monoclinic Ba₂PtZn₂ (C2/m), Ni_Pt defect, 1 out of 6
functional: DFT-HSE06
substitutional energy: 2.0 eV